| Crystal | Case | Method | Remark | net GPC (Ir, 100 °C) [atoms/nm²] |
|---|---|---|---|---|
| Ir(acac)(CO)2/HI thermal ALD of Ir on Ir(111) with an additional H2 pulse after the HI step of each cycle | doses: 10 Pa for 2 s then 100 Pa for 10 s then 100 Pa for 10 s, with 5 s purges, acac: acetylacetonate | a mean-field microkinetic model on RPBE//rev-vdW-DF2 (worse than guessing on published processes) | this model missed its lab check; the model has no sink for the precursor's carbon, so any that stays limits growth; no growth of Ir; that may be false, as this functional puts deposition too far uphill | 0.00 |